Simulation summary

Calculations on one impact of a neutral 25 eV Ar atom on bare Si(111), with adatoms and rest atoms (2×2) (incident along the normal, on a line that passes 1.28 Å from Si 1.3 Å below the top and 1.35 Å from Si 1.8 Å below the top, slab at 0 K, depths below the host's highest atom, negative above it) with r2SCAN molecular dynamics (remark: one trajectory, not a mean) yield a kinetic energy carried by the projectile 34.5 fs into the trajectory of 8.81 eV, a kinetic energy carried by the projectile 45 fs into the trajectory of 6.91 eV, a kinetic energy carried by the projectile 87.2 fs into the trajectory of 1.55 eV, a kinetic energy carried by the projectile 165.2 fs into the trajectory of 2.80 eV, a kinetic energy carried by the projectile 237.2 fs into the trajectory of 2.90 eV and a kinetic energy carried by the projectile 288.2 fs into the trajectory of 3.34 eV.